Calculated properties

When Ca2Ir12P7 (P-3) is calculated with r²SCAN, the computed band gap is 0.00 eV.
We ran r²SCAN on Cu2O(SeO3) (P213) and found that its elastic constant (C11) is 99.1 GPa, its elastic constant (C12) is 51.0 GPa and its elastic constant (C44) is 28.5 GPa.
We ran HSE on samarium molybdate (Sm2Mo3O12) (C2/c) (remark: 4f levels left out) and found that its computed band gap is 4.77 eV.
When FeSbO2F2 (C2/c) is calculated with r²SCAN, the mean spins with what they induce (Fe) is 4.89 μB.